When Na2TiF6 (space group No. 162) is calculated with MS0, the calculated widest gap in the density of states around EF is 5.718 eV and the calculated gap between the highest occupied and lowest unoccupied levels is 5.718 eV.

When Ca2Rh4AlSi3 (space group No. 21) is calculated with r2SCAN, the unit cell dimension a is 5.800 Å, the lattice parameter b is 5.802 Å and the unit-cell parameter c is 9.998 Å.

We ran TM on molybdenum incorporated on the indium sublattice (Mo_In) in rock salt InAs (space group No. 225) (1 in every 16 substituted) (remark: doubtful) and found that its average DOS within approximately ±0.4 eV of the Fermi level is 0.454 states/eV per atom.

When Pb6Se5 (space group C2/m) is calculated with r2SCAN, the atomic volume is 31 Å³ per atom.

When a thin film exposing the (100) face of Sc4TiAs5 (thickness ≈ 8 Å, indexed as {310} in the underlying cubic cell, Hf substituted for the outermost Sc) is calculated with HSE12s, the average DOS within approximately ±0.2 eV of the Fermi level is 0.437 states/eV per atom.

We ran r2SCAN on a TaAl(110) slab (space group No. 141) (film thickness 11.1 Å) and found that its γ_surf is 2.4 J/m².

We ran r2SCAN on tolovkite (IrSbS) (space group No. 198) and found that its formation energy is -0.6 eV/atom.

We ran r2SCAN on a WAg(100) slab (space group No. 67) (film thickness 7.9 Å) and found that its calculated band gap is 0.0 eV.

We ran MACE-MPA-0 (machine-learned potential) on HgZn3Se2Te2 (space group No. 160) and found that its arithmetic mean of the Voigt and Reuss shear moduli is 18.25 GPa, its Young's modulus (Voigt–Reuss–Hill average) is 48.15 GPa, its C11 is 72.08 GPa, its C12 is 31.53 GPa, its C13 is 26.98 GPa and its C33 is 85.14 GPa.

We ran PBEsol on a neutral titanium-on-aluminum antisite defect (Ti_Al) (site 1 of 3) in Ti4TaAl5 (space group No. 10) (calculated in a cell of 30 atoms) and found that its average DOS within approximately ±0.4 eV of the Fermi level is 0.842 states/eV per atom.

We ran HSE06 on carbon incorporated on the phosphorus sublattice (C_P) in Ca2Cu4Si3P (space group No. 99) (1 in every 4 substituted) and found that its average DOS within approximately ±0.4 eV of the Fermi level is 0.207 states/eV per atom.

When DyTi2In4 (space group No. 139) is calculated with PBEsol+DMFT, the largest persistent d-electron local moment in the paramagnet is 0.360 μ_B, the maximum instantaneous local moment of a d shell is 1.710 μ_B and the ratio of the quasiparticle effective mass to the band mass is 1.257.